{"formula": "TiMoSi", "sg": "Ima2", "xc": "PBEsol+DMFT", "maximum long-time d-shell magnetic moment in the paramagnetic phase [μ_B]": 0.115, "maximum short-time (τ = 0) d-shell moment [μ_B]": 1.764, "m*/m_band": 1.139}
{"formula": "TaMoSe2Te2", "sg": "P3m1", "xc": "PBEsol+DMFT", "maximum long-time d-shell magnetic moment in the paramagnetic phase [μ_B]": 0.000, "maximum short-time (τ = 0) d-shell moment [μ_B]": 1.788, "m*/m_band": 1.002}